| crystal | system | method | remark | vacuum work function [eV] |
|---|---|---|---|---|
| HfPt4S2Se8 | Sb substituting for Se (site 6 of 8) in a sheet, 1 in 16 | TASK | doubtful | 5.57 |